Calculated properties

crystal  space group  method  remark  formation energy [eV atom⁻¹]  measured
monoclinic Sc5GaN6  C2/m, no. 12  optB86b-vdW  doubtful: it includes the strain energy of another functional's geometry  -1.80  -
monoclinic Sn2Bi2SeTe4  Cm, no. 8  PBE  -  -0.24  -
KMgBi  P4/nmm  r2SCAN  -  -0.63  -
tetragonal Lu2Pd2Cd  P4/mbm, no. 127  PBEsol  -  -0.76  -
wurtzite GaAs  P63mc, no. 186  LDA  doubtful: it includes the strain energy of another functional's geometry  -0.30  GaAs (F-43m): formation enthalpy -71 kJ/mol (298 K)
YScO3  Pm-3m  LDA  doubtful: it includes the strain energy of another functional's geometry  -3.42  -
orthorhombic Ba2FeNbO6  Amm2, no. 38  PBEsol  doubtful: it includes the strain energy of another functional's geometry  -2.56  -
tetragonal GaAlPSb  I-4m2, no. 119  r2SCAN  -  -0.36  -
rhombohedral Cd5SSe2Te2  R3m, no. 160  PBEsol  -  -0.38  -
rhombohedral Li6CuVF12  R-3, no. 148  PBE+U  -  -2.94  -
orthorhombic B2NP  Pmm2, no. 25  rev-vdW-DF2  -  -0.28  -
4H-CdI2  P63mc, no. 186  PBE+D3  -  -0.95  CdI2 (hexagonal): formation enthalpy -203.3 kJ/mol (298 K)
WC-type VN  P-6m2, no. 187  SevenNet-l3i5 (machine-learned potential)  -  -1.20  VN (Fm-3m): formation enthalpy -217.2 kJ/mol (298 K)
tetragonal VNbN2  P4/mmm, no. 123  PBE  -  -0.93  -
monoclinic SnGe3S4  Pm, no. 6  SevenNet-l3i5 (machine-learned potential)  doubtful: it includes the strain energy of another functional's geometry  -0.30  -
AlB3P4  C2/m  r2SCAN  doubtful: it includes the strain energy of another functional's geometry  -0.02  -
In2AgSn  P-3m1  SevenNet-0 (machine-learned potential)  doubtful: it relaxed to a cell whose proportions differ from the given one's by over 8%  0.02  -
PdPt5  P-6m2  LAK  doubtful: it includes the strain energy of another functional's geometry  0.04  -
Ga3Al2NSb4  Imm2  PBEsol  -  -0.01  -
Ag4CuNiSn2  Pm  LDA  doubtful: it includes the strain energy of another functional's geometry  0.07  -
orthorhombic PdTiGe2  Pmm2, no. 25  MACE-MPA-0 (machine-learned potential)  doubtful: it relaxed to a cell whose proportions differ from the given one's by over 8%  -0.43  -
tetragonal KNa2Fe2F7  I4/mmm, no. 139  PBE+U  -  -2.78  -
PtNiSi2  P4mm  PBEsol  -  -0.57  -
hexagonal Co2Cu2InAl  P-6m2, no. 187  PBE  -  0.03  -